Calculated properties

With HSE06+D3(BJ), we obtain for H at an interstitial site near the interface between the WS2 monolayer and its amorphous HfO2 overlayer (depth 0.4 Å in 1L-WS2 (from interface 1), 1 O neighbours at q = +1, 1 Hf neighbours at q = -1) (remark: one site in one model; one charge is only metastable; its depth differs with its charge; this method missed its lab check) a trap level Et(+1/-1) measured from EV of the WS2 monolayer of 2.30 eV, a depth of the (+1/-1) trap level below the conduction band edge of monolayer WS2 of -0.23 eV, an E(+1/-1) − EV, with EV of amorphous HfO2 of 3.56 eV and a thermodynamic transition level (+1/-1), energy below the conduction band minimum of amorphous HfO2 of 1.99 eV.